[DFT (PBEsol)] CdZn2S2Te (P3m1) (remark: doubtful: the gap is so narrow that the bands may be inverted): hole effective mass (harmonic mean over directions) = 0.186 m_0
[r2SCAN+rVV10] W3SnS7Se (P3m1), neutral W vacancy (site 2 of 3), 36-atom cell: average displacement of first-nearest-neighbor atoms away from the defect site = 0.071 angstrom, maximum host-atom displacement Δr_max = 0.324 angstrom
[HSE06 hybrid DFT] Ta3B2 (P4/mbm, No. 127), cadmium dopant on a tantalum site (CdTa) (6-fold site), 1 out of 24: energy of substitution = 5.16 eV
[HSE06 hybrid DFT] AuSn3Sb (P21/c) (remark: doubtful: it includes the strain energy of another functional's geometry): formation energy = 0.05 eV atom⁻¹
[MS0] YbNi2B2C (I4/mmm, No. 139), (100) slab, film thickness 5.2 Å (remark: doubtful: it includes the strain energy of another functional's geometry): surface energy σ = 2.07 J/m^2
[HSE06 hybrid DFT] MnNiGe (Pnma, No. 62), (001) slab, film thickness 10.5 Å: magnetic moment per atom = 1.27 μ_B/atom
[rMS-RPBEl] Y2RuIr3Si4 (P-4m2, No. 115), tin dopant on a silicon site (SnSi) (site 2 of 3), 1 out of 16 (remark: doubtful: it includes the strain energy of another functional's geometry): energy of substitution = 1.44 eV
[SevenNet-l3i5 (machine-learned potential)] MgNi6Ga8 (R-3): lowest optical phonon frequency at Γ (imaginary shown as negative) = 58.18 cm^-1
[SevenNet-0 (machine-learned potential)] Fe2Ir (Cmcm, No. 63), (001) slab, film thickness 8.0 Å (remark: not the ground state): surface energy σ = 1.67 J/m^2
[TASK] Li2H6PtO6 (P-3, No. 147), 2D slab, layer number N = 1: IP = 4.76 eV
[HSE06 hybrid DFT] BaZnSe2 (P4_2/m, No. 84), gallium dopant on a zinc site (GaZn), 1 out of 8: calculated largest energy gap near the Fermi level = 2.022 eV, calculated electronic gap between occupied and empty levels = 0.462 eV, total spin magnetic moment of the cell = 1 μB, highest spin magnetic moment among all atomic sites = 0.234 μB
[r2SCAN+rVV10] CuInHf2O6 (R3), neutral In vacancy, 40-atom cell, from the pure elements (remark: doubtful: it includes the strain energy of another functional's geometry): E_form = 3.24 eV